* SiH₂I₂(ads) → SiHI₂(ads) + H(ads) on Si-terminated tetragonal WSi₂(112), CH-precovered at 6.4 nm⁻², supercell area of 1.24 nm²: optB88-vdW//rev-vdW-DF2 (remark: not checked against measurements; the surface itself rearranges; the layer rearranges into a higher form than its reference, and a lower one may exist) reaction energy with each species adsorbed separately -0.95 eV
* V_O near the HfO₂/Si(001) interface, 1.1 Å into the amorphous HfO2 from interface 1, the upper (001) face of Si against HfO2, total charge 0, reaction: the O vacancy + H2 → 2 H on its cations: r2SCAN+rVV10 (remark: one path at one site in one model; the bonds that change differ from those named; the reactants have a lower arrangement; not checked against measurements) reaction energy -0.47 eV
* pristine palladium (111) substrate, Cl atom (in Cl4Mo; bonded to Mo, and to Pd of the surface; one of 4 alike) of the adsorbed product of the step MoCl5 → MoCl4* + Cl*, adsorption density 0.95 nm⁻²: r2SCAN ΔSCF on r2SCAN+rVV10 geometries (remark: its lab check passed, but had no case like this; may be in another magnetic state; the product may have lower forms; may include a change of magnetic state) E_B(Cl 2p3/2) (E_F = 0, calibrated to one experimental line) 197.70 eV
* otherwise Cl-terminated Ge(001)-2×1, band of the antisymmetric Si-H stretch of SiH3 bonded to Ge (2 modes per cell) at the reacting site after the step SiH4(g) → SiH3* + H* (at the two atoms of one dimer (bare Ge and bare Ge)), 2.6 nm² surface cell: rev-vdW-DF2 (remark: the product may have lower forms) mean bond distance of the stretching bonds 1.489 angstrom
* bare Mo(110), band of the C-H stretch of CH bonded to two C and N (2 modes per cell) at the reacting site after the step SiH3(NiPr2) → SiH3* + NiPr2*, 1.1 nm² cell: r2SCAN+rVV10 (remark: such values missed their lab check in r2SCAN+rVV10; the product may have lower forms) ν̃_harm of the band's lowest-wavenumber component 2665 cm⁻¹, maximum harmonic wavenumber among the band's modes 2679 cm⁻¹
* gaseous Co(C12H12) (C12H12 has SMILES c1c[cH-]c(CCc2ccc[cH-]2)c1), from the P-3c1 crystal, 18 f.u. per primitive cell: rev-vdW-DF2 total dipole moment 0.34 D, average length of the Co–C bonds 2.082 angstrom
* substitutional Na on the W site in amorphous Ni₅₅W₄₅, site average: DFT (r2SCAN) (remark: not checked against measurements; a learned potential made the glass; only 1 site gave a value; sites were chosen for an easy hop of the host's atom) vacancy binding energy, E_b, with a neighbouring W vacancy (positive if attractive) 0.64 eV
* initially bare MgO(100), with O replaced by 2 F at 8.5 per nm², recoil ejection of MgF from the surface, kick along the outward normal to the group MgF as a whole with ligands that it shared with its neighbours, which has 3 Mg-F, 1 Mg-O and 1 F-Mg bonds to the surface and whose Mg is outermost, 1.41 nm² cell at 0 K, one trajectory after a recoil of 9.7 eV, the departing fragment being the kicked atoms with any ligands that hung on them, less any that have broken away: r2SCAN molecular dynamics force pulling the departing fragment back at t = 99.52 fs 2.58 eV/Å
* polar orthorhombic (Pca21) Hf₀.₅Zr₀.₅O₂ with La on 6.25% of the cation sites and Ta on 6.25% of the cation sites, (001) film, 0% biaxial strain, one Hf₁₄Zr₁₄La₂Ta₂O₆₄ SQS, lowest-barrier unconstrained switching path found, 32 f.u.: DFT (PBEsol) (remark: not checked against measurements; its saddle is one of uniform reversal) activation barrier for ferroelectric switching 30.4 meV per formula unit
* V_N–F complex near the Al₂SiO₅/GaN(0001) interface, distance from interface 2 0.8 Å, within GaN, (000-1) N-face in contact with Al₂SiO₅: HISS (remark: one site in one model; includes a wider rearrangement of the stack; not checked against measurements) E_bind of F (isolated-atom reference, positive = stable against loss of the atom), same charge +2 with and without the atom 6.47 eV, E_bind of F (isolated-atom reference, positive = stable against loss of the atom), same charge +1 with and without the atom 3.32 eV, energy cost of removing the bound F as a free atom with the Fermi energy at the valence band edge E_v of GaN 5.30 eV, energy gain on capture of a neutral F atom from vacuum (Fermi level at the centre of the GaN gap, positive if exothermic) 5.53 eV
* Pca2₁ Hf₀.₂₅Zr₀.₇₅O₂ with 6.25% Ca on cation sites, compensated by vacancies on 3.12% of O sites, at zero stress, single quasirandom Zr₂₃Hf₇Ca₂O₆₂ supercell without domain walls, tensor axes: 1 long axis, 3 along P (P = 0 in fluorite): hybrid DFT (HSE06) (remark: not checked against measurements) piezoelectric charge coefficient (d33) -0.9 pm/V, piezoelectric charge coefficient (d31) -2.4 pm/V, piezoelectric charge coefficient (d32) -3.0 pm/V, piezoelectric charge coefficient (d15) -3.5 pm/V, piezoelectric charge coefficient (d24) 6.3 pm/V, substrate-clamped piezoelectric response d33,f along c -2.53 pm/V
* amorphous HfO₂ on an amorphous In₃GaZn₂O₈ substrate, O atom (bonded to 1 H at 1.01 Å, 1 Zn at 1.99 Å and 2 In at 2.21 to 2.29 Å; bonded to the added H; 4.0 Å into the amorphous In3GaZn2O8 from the interface) at interstitial H (charge +1; 3.2 Å into the amorphous In3GaZn2O8 from the interface) in a stack: hybrid DFT (HSE06) (remark: one small model of the interface) O IAO charge (ground state) -0.87 e